Calculated properties

When K3TaNb2O9 (P4mm) (+3% [110] uniaxial strain) is calculated with DFT (PBEsol), the a is 4.018 Å, the lattice constant c is 11.99 Å, the density is 5.392 g/cm^3, the average nearest-neighbour interatomic distance is 2.125 Å, the shortest Nb nearest-neighbour distance is 1.907 Å and the longest center-to-vertex distance in the Nb coordination polyhedron is 2.087 Å.